DFT results

Formula; Symmetry; Case; Functional; WF [eV]; experimental value
B20 MnSi; P213; (110) surface; DFT (r2SCAN); 4.93; -
Ca₅Si₃(001) slab; No. 140; -; DFT (r2SCAN); 3.90; -
Zr3Cr2Ga6; Pmmn; (011) surface; DFT (PBEsol); 4.43; -
Mn₅Co₃(110) slab; No. 123; -; DFT (r2SCAN); 4.46; -
Fe2TcGa; I4/mmm; (213) surface; DFT (r2SCAN); 4.50; -
orthorhombic Ag₃Sn(100) slab; -; -; DFT (r2SCAN); 4.52; -
MoNi₄As₂(101) slab; No. 136; spin-unpolarized; DFT (r2SCAN); 4.66; -
Pt₆Si₅(10-1) slab; No. 11; -; DFT (r2SCAN); 4.84; -
Mn₂Fe₇(02-23) slab; No. 164; -; DFT (r2SCAN); 3.72; -
ZrInSn(118) slab; No. 141; -; DFT (r2SCAN); 4.02; -
Y3Au; Pnma; (110) surface; DFT (r2SCAN); 3.38; -
Zr₅Sn₄(10-12) slab; No. 193; -; DFT (r2SCAN); 3.75; -
Zr₄MoZn₃(104) slab; No. 123; -; DFT (r2SCAN); 4.12; -
PrFeCo₄(11-21) slab; No. 187; -; DFT (r2SCAN); 3.66; -
Sc2Mg2Co; I4/mmm; (001) surface; DFT (r2SCAN); 3.16; -
V₅Pt(001) slab; No. 12; -; DFT (r2SCAN); 4.31; -
Sr4V3O10; I4/mmm; (001) surface; DFT (r2SCAN); 1.86; -
KGa₃(100) slab; No. 119; -; DFT (r2SCAN); 3.25; -
AlB2-type magnesium diboride(10-13) slab; -; -; DFT (r2SCAN); 4.42; -
MgPdAu₄(13-1) slab; No. 12; -; DFT (r2SCAN); 4.77; -
CaCo₂Ga₃(110) slab; No. 63; -; DFT (r2SCAN); 3.59; -
Mn₃Co₄Al(100) slab; No. 139; -; DFT (r2SCAN); 4.54; -
Sm₂Ru₅Ga₉(102) slab; No. 139; -; DFT (r2SCAN); 4.35; -
MoSi2-type Ti₂Pd(001) slab; No. 139; -; DFT (r2SCAN); 4.15; -
Sc₂Ti₃Si₄(001) slab; No. 14; -; DFT (r2SCAN); 3.67; -
maldonite (Au₂Bi); -; (211) slab; r2SCAN+D4; 4.52; -
MnRh₄Ge₂(11-20) slab; No. 166; -; DFT (r2SCAN); 4.61; -
Zr5S2; C2/c; (100) surface; DFT (r2SCAN); 3.36; -
MgRhGe₂(111) slab; No. 63; -; DFT (r2SCAN); 4.23; -
tantalum monoboride(001) slab; No. 63; -; DFT (r2SCAN); 3.60; TaB (Cmcm): work function = 2.9 eV
FeBe₃(221) slab; No. 221; -; DFT (r2SCAN); 4.63; -
KAgSe₂(010) slab; No. 47; -; r2SCAN+rVV10; 2.40; -